DFT results

Q: What does PBE+D4 give for monoclinic NaLi2Bi3S6 [C2/m, monoclinic] (+1.5% biaxial strain in the (010) plane)?
A: The energy relative to the unstrained cell is 2.731 meV/atom and the mean in-plane stress, positive in tension is 1.288 GPa.

Task: estimate the SevenNet-0 (machine-learned potential) result for orthorhombic Ti3MoCo2 [Fmm2, orthorhombic] (+3% uniaxial strain along [100]).
Answer: energy relative to the unstrained cell 3.654 meV/atom and uniaxial stress, positive in tension 2.742 GPa

Task: estimate the r²SCAN result for orthorhombic MgHf2O5 [Cmcm, orthorhombic] (-0.8% uniaxial strain along [010]).
Answer: energy relative to the unstrained cell 0.546 meV/atom and uniaxial stress, positive in tension -1.760 GPa

Q: What does r²SCAN give for K2NiF4-type dicalcium silicate (+1% biaxial strain in the (110) plane)?
A: The energy relative to the unstrained cell is 2.368 meV/atom and the mean in-plane stress, positive in tension is 3.920 GPa.